{"compound": "In6O3N2", "space_group": "C2/m", "method": "hybrid DFT (HSE06)", "calculated band-gap energy [eV]": 0.00}
{"compound": "Au4Cu4Ru", "space_group": "I4/mmm, No. 139", "method": "DFT-PBEsol", "calculated band-gap energy [eV]": 0.00}
{"compound": "Cu7W6", "space_group": "R-3m, No. 166", "system": "+3% uniaxial strain along [1-100], other dimensions held", "method": "hybrid DFT (HSE06)", "calculated band-gap energy [eV]": 0.00}
{"compound": "PtSnTe6Ti", "space_group": "Cm, No. 8", "system": "-3.6% biaxial strain in the (010) plane", "method": "DFT (LDA)", "calculated band-gap energy [eV]": 0.00}
{"compound": "Cd6TiO8", "space_group": "Fm-3m", "system": "at 2 GPa", "method": "HSE12s", "calculated band-gap energy [eV]": 1.98}
{"compound": "Se8Sn2TiW", "space_group": "C2/m, No. 12", "method": "hybrid DFT (HSE06)", "calculated band-gap energy [eV]": 0.00}
{"compound": "MnFe4Ni3", "space_group": "Pmm2", "method": "HSEsol", "remark": "doubtful: the cell isn't fully relaxed", "calculated band-gap energy [eV]": 0.00}
{"compound": "SrZrF6", "space_group": "Fm-3m", "system": "on the lattice of SrTiF6", "method": "hybrid DFT (HSE06)", "calculated band-gap energy [eV]": 9.61}